Computed values

According to r2SCAN+rVV10, one Cr atom on free-standing monolayer 1H-MoS2 with two S vacancies, one in each face and as close as they can be, at 6% biaxial tension (at the transition state for passing through) has a perpendicular distance from the mid-plane of the sheet of 0.00 Å, a Bader charge of Cr of 0.32 e, a Hirshfeld spin population of Cr, N↑ − N↓ of 3.45 μ_B, a total spin magnetic moment of 0.0 μ_B, a d_min(Cr–Mo) of 2.47 Å and a deformation energy, E_def, of the 2D sheet of 0.68 eV.

At the r2SCAN+rVV10 level, one He atom on free-standing graphene with a trivacancy (at the vdW adsorption minimum) shows a perpendicular distance to the sheet mid-plane of 2.79 Å, a lateral distance from the defect center of 0.12 Å, a Bader charge on He of -0.01 e, a minimum guest-to-sheet helium–carbon distance r_min of 3.24 Å, a max. atomic displacement (sheet) of 0.01 Å and a net magnetic moment of 1 μ_B.

At the r2SCAN+rVV10 level, one Zr atom on a free-standing 1H-MoSe2 monolayer with an Se tetravacancy, two adjacent sites vacant in both the top and bottom faces (at the relaxed adatom position) (remark: this method missed its lab check) shows a perpendicular distance from the mid-plane of the sheet of 1.82 Å.